First-principles data

Q: What does PBEsol give for Br4KRb2Tl (P2/m)?
A: The shear modulus (Hill average) is 7.31 GPa, the Young's modulus (Hill average) is 19.02 GPa, the Poisson's ratio (Hill average) is 0.301, the longitudinal speed of sound in a polycrystal is 2.517 km/s and the transverse speed of sound in a polycrystal is 1.343 km/s.